First-principles data

compound	space group	method	remark	magnetization M [μ_B/atom]
Ac6TaO12	#148	r2SCAN	-	0.05
NaB3N	#164	r2SCAN	-	0.00
HfTi2CN2	#164	r2SCAN	-	0.00
ScRhB2	#62	r2SCAN	-	0.00
CsK(SH)(SeH)	#11	r²SCAN+rVV10	-	0.00
K3YIr6O19	#146	r2SCAN	-	0.00
Hg2Cd5Zn2Te3Se6	#5	r²SCAN+rVV10	-	0.00
TaSbO4	#2	r2SCAN	-	0.00
Ti8C3N4	R-3m	r2SCAN	-	0.00
Li2CdSiTe4	#31	HSE06+D3	-	0.00
Dy4Cu6S9	P-3m1	r2SCAN	4f moments left out	0.00
Y32RhBi15Sb16	#221	r2SCAN	-	0.00
Sc6GeS5	P6322	PBEsol	-	0.00
Fe4NiAu2	I4/mmm	r2SCAN	the magnetic order is undecided	1.80
Ba3SrGe2	Pmc21	r2SCAN	-	0.00
MgNiO3	#148	r²SCAN+rVV10	-	0.00
CdIn2SiP4	#121	r²SCAN+rVV10	-	0.00
Ti3Co4Be7Si	#225	r2SCAN	-	0.00
Rh3Pt4As8P6	P2/m	r2SCAN	-	0.00
KBaPdTaO6	#186	r²SCAN+rVV10	-	0.00
ZrO	#221	r2SCAN	-	0.00
Pd5Pb3	#15	revTPSS	-	0.00
L10 MnIr	-	r2SCAN	-	0.00
PaON	#62	optB86b-vdW	-	0.00
Ni12Pd4B	Im-3m	r2SCAN	-	0.51
MgZn2O3	#186	HSE06	-	0.00
ZrTa2C3	#194	r2SCAN	-	0.00
K4In4Ta5W3O24	#160	r2SCAN	the magnetic order is undecided	0.05
ZrSn3O8	#65	r2SCAN	-	0.00
WMo2C2O2	#166	PBEsol	-	0.00
Hf3Nb2Si3	P63/mcm	r2SCAN	-	0.00
Zn2Ta2O7	C2/c	r²SCANh	-	0.00